Calculated properties

| compound | space group | system | functional | remark | result |
|---|---|---|---|---|---|
| Sr2PtZn7 | #21 | - | r²SCAN | doubtful | near-Fermi-level density of states (DOS, window half-width ≈ 0.4 eV) 0.419 states/eV per atom |
| Y6PdCu5 | #65 | - | PET-OMAD-S (machine-learned potential) | - | G_Hill 33.71 GPa; Hill-averaged Young's modulus 88.06 GPa; Poisson's ratio (Voigt–Reuss–Hill average) 0.306; polycrystalline longitudinal sound velocity 4.287 km s⁻¹; shear sound speed (polycrystalline) 2.266 km s⁻¹; Debye temperature from elastic constants 277.0 K |
| AuAg8 | #139 | - | EAM (force field) | - | cell volume per atom 17.0 A^3/atom |
| InB4P5 | #8 | - | r²SCAN | - | length of lattice vector a 5.871 Å; b-axis lattice constant 17.18 Å; unit cell dimension c 3.341 Å |
| Ta3Sn | Pm-3n | Si substituting for Sn, 1 in 8 | optB88-vdW | doubtful: it includes the strain energy of another functional's geometry | ΔE_sub -1.23 eV |
| HfNbCN | #156 | Mo-on-Hf substitution (next to 6 N), 25% Mo-doped | r²SCAN | - | length of lattice vector a 3.086 Å; unit cell dimension c 10.90 Å; average bond length at the dopant site (6 nearest neighbors) 2.192 Å; volumetric strain based on volume per atom -1.787 % |
| Fe3Ir | R-3m | (0001) surface, 5.1 Å film | r²SCAN | doubtful: it includes the strain energy of another functional's geometry | γ_surf 2.82 J/m^2 |
| YbAuIn2 | #63 | (001) slab, slab thickness = 3.8 Å | MACE-MPA-0 (machine-learned potential) | - | γ_surf 0.76 J/m^2 |
| Sc6RhAs2 | P31m | Ti substituting for Sc (12-fold site), 1 in 18 | r2SCAN+SOC | - | near-Fermi-level density of states (DOS, window half-width ≈ 0.4 eV) 1.020 states/eV per atom |
| InGaAl4As6 | #156 | neutral antisite As on the Ga sublattice, 48-atom host supercell | PBEsol | doubtful | M_tot per cell 0.178 μ_B; largest on-site spin moment 0.016 μ_B |
| TiCo6P4 | P-6m2 | Cl substituting for P (6-fold site), 1 in 12 | HSE06 | - | near-Fermi-level density of states (DOS, window half-width ≈ 0.4 eV) 0.384 states/eV per atom |
| NbVO5 | P21/m | (010) surface, 3.7 Å film | HSE06 | - | ionization energy 8.10 eV |
| Ga7As2Sb5 | #119 | Sn-on-Sb substitution (site 3 of 3), substitution level 1/10 | PBEsol | - | ΔE_sub 0.60 eV |
| HfCuAl5 | #123 | - | r²SCAN | - | near-Fermi-level density of states (DOS, window half-width ≈ 0.4 eV) 0.399 states/eV per atom |
| Hf2AlGe4 | #115 | Zn-on-Al substitution, 25% Zn-doped | PBEsol | - | near-Fermi-level density of states (DOS, window half-width ≈ 0.4 eV) 0.291 states/eV per atom |
| CdZn2STe2 | #21 | neutral antisite Cd on the Zn sublattice, 24-atom host supercell | r²SCAN | - | average outward relaxation of the first-neighbor shell around the defect 0.143 Å; maximum host-atom displacement Δr_max 0.154 Å |